1. adsorbed CHC on Ru(0001) with preadsorbed CO at 3.9 per nm², surface cell area 1.02 nm²: r2SCAN+rVV10//rev-vdW-DF2 (remark: the same calculation in rev-vdW-DF2 missed its lab check on clean surfaces) formation energy (against CH4(g) and H2(g)) 2.11 eV, change in adsorption energy from the clean surface (positive if weaker) 0.12 eV